Calculated properties

When antiperovskite Mg3PN is calculated with r2SCAN with the gap of HSE06, with independent particles, the film's extinction coefficient k at 633 nm is 0.00 and the film's refractive index n at 633 nm is 2.99.
We ran r2SCAN with the gap of HSE06, with independent particles on Zn2W3O8 (space group P6_3mc) and found that its film's extinction coefficient k at 633 nm is 0.00 and its film's refractive index n at 633 nm is 2.56.